Simulation summary

formula & system & theory & remark & result \\
\hline
free-standing HfO$_{2}$ slab (parent phase: monoclinic P21/c, orientation: (001), cation layers: 2) & in-plane lattice relaxed, with areas as cut, bare & r2SCAN+rVV10 & not checked against measurements; the film left that phase as it relaxed, and what it became depends on the search & avg. bond length (cation layer no. 1 from the surface, top/bottom avg.) 2.043 Å \\
free-standing ZrO$_{2}$ slab (parent phase: monoclinic P21/c, orientation: (110), cation layers: 8) & at -1.5% biaxial strain, bare & r2SCAN+rVV10 & not checked against measurements & avg. bond length (cation layer no. 1 from the surface, top/bottom avg.) 2.070 Å; avg. bond length (cation layer no. 2 from the surface, top/bottom avg.) 2.128 Å; avg. bond length (cation layer no. 3 from the surface, top/bottom avg.) 2.127 Å; avg. bond length (cation layer no. 4 from the surface, top/bottom avg.) 2.131 Å \\
free-standing (101) slab of tetragonal (P42/nmc) Hf$_{0.5}$Zr$_{0.5}$O$_{2}$ with 5 cation layers & indexed on a 3.6 × 3.6 × 5.2 Å cell, Hf and Zr in alternate planes, with 3 HCl taken up on each face per 45 Å² cell & r2SCAN+rVV10 & not checked against measurements; it may have no barrier to the lower form; sensitive to the arrangement of H; only metastable & average bond length in cation layer 1 from the surface with the higher vacuum level 2.168 Å; average bond length in cation layer 2 from the surface with the higher vacuum level 2.119 Å; average bond length in cation layer 3 from the surface with the higher vacuum level 2.136 Å; average bond length in cation layer 4 from the surface with the higher vacuum level 2.131 Å; average bond length in cation layer 5 from the surface with the higher vacuum level 2.156 Å \\